Computed values

Zr3Mn3Ir3SiGe2 in Imm2 / SevenNet-l3i5 (machine-learned potential) (remark: doubtful: it relaxed to a cell whose proportions differ from the given one's by over 8%) / cell volume per atom: 15.0 Å3/atom
GeSbTe3 in R-3 / r2SCAN+D3(BJ) / cell volume per atom: 32.7 Å3/atom
Mo4W2Nb in I4mm, no. 107 / PET-OMAD-S (machine-learned potential) / cell volume per atom: 15.7 Å3/atom
NiCeB4 in I4/mmm, no. 139 / r2SCAN / unit-cell parameter a: 7.599 angstrom / lattice parameter c: 8.573 angstrom; vs experiment: a = 7.626, c = 8.6 Å (298 K)
Cr3Mo5N8 in Pmm2, no. 25, neutral Mo vacancy defect (site 4 of 4), 32-atom cell, from the pure elements / TM (remark: doubtful: it includes the strain energy of another functional's geometry) / formation enthalpy: 0.42 eV
ScY4Se7 in Cm, no. 8, neutral Se vacancy defect (site 4 of 7), 36-atom cell / HSE06 / density of electronic states g(E) within roughly 0.4 eV on either side of the Fermi level: 0.168 states/eV per atom
TiMo2TaSi4 in Pmm2, neutral Si vacancy (next to 2 Mo, 6 Si, 2 Ta and 2 Ti), 32-atom cell, from the pure elements / PBEsol / formation enthalpy: 2.35 eV
MoZr2B6 in P6/mmm, no. 191, (10-10) facet, 18.6 Å film / r2SCAN / average nearest-neighbor distance: 1.996 angstrom / vertical distance between the film's topmost and bottommost nuclei: 17.16 angstrom / shortest interatomic distance: 1.664 angstrom
InAg4Au in Cmmm, no. 65 / SevenNet-0 (machine-learned potential) / cell volume per atom: 18.7 Å3/atom
RuVBaO6 in P312, no. 149 / PBEsol (remark: not the ground state) / net magnetization: 0.32 μ_B/atom
BaAlSnH in P3m1, neutral Sn vacancy, 36-atom cell, from the pure elements / MACE-MPA-0 (machine-learned potential) / formation enthalpy: 2.29 eV
β-MoMgO4 in C2/m, no. 12, Ge incorporated on the O sublattice (site 2 of 5), 1 in 32 / HSE06 / unit-cell parameter a: 10.31 angstrom / lattice constant b: 9.232 angstrom / lattice parameter c: 7.278 angstrom / ⟨dNN⟩ at the dopant site: 1.926 angstrom / volumetric strain based on volume per atom: 2.201 %
Ti2Co3Ir in Pmn21 / r2SCAN / density of electronic states g(E) within roughly 0.4 eV on either side of the Fermi level: 0.886 states/eV per atom
Cu4Pt5 in P1, no. 1, Au incorporated on the Cu sublattice (site 1 of 4), 1 in 16 / SevenNet-l3i5 (machine-learned potential) / energy of substitution: 0.45 eV
GaPt5As in P4/mmm, no. 123, neutral H interstitial, 28-atom cell, from the pure elements / r2SCAN / formation enthalpy: 2.30 eV
Sn3AuSb in P2_1/c, no. 14, (001) facet, 5.9 Å film / PBEsol+D3(BJ) / workfunction: 4.15 eV
Sc6Y2O in Fm-3m, no. 225, Hf incorporated on the Y sublattice, 1 in 8 / PBEsol / energy of substitution: -0.07 eV
Pt3Si in Pnma, no. 62, (100) facet, 13.8 Å film / BEEF-vdW / workfunction: 5.26 eV
Ti2K2O5 in C2/m, no. 12, (010) facet, 7.5 Å film / HSE06 / average nearest-neighbor distance: 1.958 angstrom / vertical distance between the film's topmost and bottommost nuclei: 6.141 angstrom / shortest interatomic distance: 1.693 angstrom
BaHAt in P4/nmm, no. 129, (100) facet, 11.8 Å film / HSE06 / theoretical direct band gap: 3.626 eV
FeMg2BaH8 in P-3m1, no. 164, (10-10) facet, 7.8 Å film / r2SCAN / surface formation energy: 0.51 J m⁻²
Sr3AlO in Pm-3m / PBEsol / density of electronic states g(E) within roughly 0.4 eV on either side of the Fermi level: 0.704 states/eV per atom / G_VRH: 21.75 GPa / aggregate Young's modulus Y (VRH): 55.82 GPa / elastic stiffness constant C11: 58.28 GPa / elastic stiffness constant C12: 35.21 GPa / elastic stiffness constant C44: 33.22 GPa
In2Au5 in C2/c, no. 15, (001) facet, 15.0 Å film / HSE06 / workfunction: 4.39 eV
AlCu2Hf in P6_3/mmc, no. 194, neutral Cu vacancy defect, 32-atom cell / HSE12s / density of electronic states g(E) within roughly 0.4 eV on either side of the Fermi level: 0.332 states/eV per atom